Q: What does r²SCAN give for the neutral oxygen vacancy (VO) (site 6 of 6) in MgZn5O6 (space group P3m1) (36-atom cell, from the pure elements) (remark: doubtful: it includes the strain energy of another functional's geometry)?
A: The E_form is 5.9 eV.

Task: estimate the GGA-PBE result for the (110) surface of rock-salt PbTe (space group Fm-3m) (9.3 Å film).
Answer: surface energy σ 0.2 J/m2

Task: estimate the GGA-PBEsol result for ferric oxide (space group R-3c).
Answer: calculated band gap 0.0 eV
In experiments on Fe2O3 (hematite, R-3c), the band gap is 2.2 eV (direct).

Task: estimate the LDA result for a (11-20) slab of MoIr (space group P-6m2) (5.5 Å film).
Answer: ⟨d_NN⟩ 2.579 Å, geometric slab thickness excluding atomic radii 3.764 Å and shortest interatomic distance d_min 2.577 Å

Q: What does r²SCAN give for a neutral Cu vacancy in AgCuAl (space group Imm2) (27-atom cell)?
A: The DOS within ~0.4 eV of E_F is 0.230 states/eV per atom.

Task: estimate the rev-vdW-DF2 result for InGa2Se3 (space group Cm).
Answer: volume per atom 27 Å3/atom

Q: What does r²SCAN give for substitutional tin on the silicon site (SnSi) in ZnSiSb2 (space group R3m) (1 in 13) (remark: doubtful: it includes the strain energy of another functional's geometry)?
A: The energy of substitution is -0.5 eV.

Q: What does r2SCAN+D3(BJ) give for a neutral Br-on-I antisite (site 1 of 3) in Bi2BrI5 (space group Cm) (24-atom cell, from the pure elements) (remark: doubtful: it includes the strain energy of another functional's geometry)?
A: The E_form is -0.3 eV.

Task: estimate the GGA-PBE result for a sheet of PbS.
Answer: conduction band minimum below the vacuum level 2.8 eV

Task: estimate the BLYP result for InGa2PAs2 (space group P3m1).
Answer: calculated HOMO-LUMO gap 0.000 eV

Q: What does SevenNet-0 (machine-learned potential) give for a (001) slab of orthorhombic-II zirconia (9.7 Å film)?
A: The surface energy σ is 0.8 J/m2.
In experiments on ZrO2 (phase not stated), the mean surface energy is 0.6 J/m².

Q: What does GGA-PBE give for ordered Al0.5Ga0.5F3 (space group R-3)?
A: The highest Γ-point phonon frequency of the simulation cell is 652.4 cm^-1 and the enthalpy of mixing ΔH_mix from the R-3c end members GaF3 and AlF3 is 6.249 meV per atom.

Task: estimate the GGA-PBEsol result for Li2GaAlO4 (space group C2/m) (remark: doubtful).
Answer: orientationally averaged effective hole mass (harmonic average) 1.155 mₑ

Task: estimate the r²SCAN result for SrAlSn (space group P63/mmc).
Answer: ρ 4.481 g/cc, ⟨d_NN⟩ 2.949 Å, cell parameter a 4.610 Å, length of lattice vector c 18.79 Å and mean separation ⟨d⟩ between aluminum and its 7 closest neighbors 3.053 Å

Task: estimate the r2SCAN+D3(BJ) result for an atomically thin sheet of BiSbI6 (space group R3) (1 layer).
Answer: conduction band minimum below the vacuum level 3.8 eV

Task: estimate the r²SCAN result for a (110) slab of GaSnTe2 (space group P4/mmm) (9.1 Å film).
Answer: DOS within ~0.2 eV of E_F 0.361 states/eV per atom

Task: estimate the GGA-PBEsol result for LiSbTe2 (space group P-3m1).
Answer: lowest q = 0 optical phonon frequency ν_opt (minus sign if imaginary) 73.50 cm^-1

Q: What does PBE+D3(BJ) give for ordered SnSe0.5S1.5 (space group P-3m1)?
A: The cell parameter a is 7.421 Å, the length of lattice vector c is 5.872 Å, the ρ is 4.892 g/cc, the ⟨d_NN⟩ is 2.612 Å and the average layer spacing d_avg is 5.872 Å.

Q: What does PBE+D3(BJ) give for a neutral W vacancy in TaWSSe3 (space group P3m1) (24-atom cell)?
A: The average outward movement of the atoms coordinating the defect site is 0.022 Å and the greatest distance moved by any host atom is 0.119 Å.

Q: What does GGA-PBEsol give for TaWTe4 (space group P-6m2) (remark: doubtful)?
A: The DOS within ~0.4 eV of E_F is 0.434 states/eV per atom.

Q: What does GGA-PBE give for substitutional calcium on the sodium site (CaNa) (4-fold site) in sodium chromate (space group Cmcm) (1 in 12)?
A: The total spin magnetic moment of the cell is 1 μB and the largest local spin magnetic moment μ_spin is 0.233 μB.

Task: estimate the GGA-PBEsol result for a (010) slab of HfVO4 (space group Cmmm) (9.9 Å film).
Answer: workfunction 4.9 eV

Task: estimate the GGA-PBEsol result for a neutral fluorine interstitial (F_i) in ordered Mg0.5Zn0.5O (space group P4/mmm) (32-atom cell, from the pure elements).
Answer: E_form 2.0 eV

Q: What does PET-MAD-S 1.6+D3(BJ) (machine-learned potential) give for CuAgAl2Se4 (space group I-4)?
A: The G_VRH is 21.65 GPa, the polycrystalline Young's modulus (Hill) is 58.37 GPa, the highest Γ-point phonon frequency of the simulation cell is 368.1 cm^-1 and the enthalpy of mixing ΔH_mix from the I-42d end members CuAlSe2 and AgAlSe2 is 9.253 meV per atom.

Q: What does GGA-PBE give for a (100) slab of bismuth selenide (space group Pnma) (5.8 Å film)?
A: The E_vac − E_VBM is 5.5 eV.

Q: What does rev-vdW-DF2 give for a (10-10) slab of 2H-silicon carbide (10.7 Å film, hydrogen-capped)?
A: The conduction band minimum below the vacuum level is 2.3 eV.

Q: What does PET-OMat-S (machine-learned potential) give for a (110) slab of TiNbSi4 (space group F222) (4.1 Å film)?
A: The surface energy σ is 1.7 J/m2.

Task: estimate the MS2 result for a (010) slab of Pb2Si (space group Imm2) (13.9 Å film) (remark: doubtful: it includes the strain energy of another functional's geometry).
Answer: surface energy σ 0.1 J/m2

Q: What does r²SCAN give for a (11-20) slab of Mg2CdZnO4 (space group P3m1) (5.0 Å film)?
A: The E_vac − E_VBM is 5.8 eV.

Task: estimate the PBE+D3(BJ) result for K3NaBa2Sn2O8 (space group P1).
Answer: volume per atom 17 Å3/atom

Task: estimate the r²SCAN result for Pt2Pd2GeSi3 (space group Pm).
Answer: DOS within ~0.4 eV of E_F 0.256 states/eV per atom

Q: What does GGA-PBEsol give for a film with its surfaces parallel to the (100) planes of germanium dioxide (about 11 Å thick)?
A: The E_vac − E_VBM is 8.3 eV.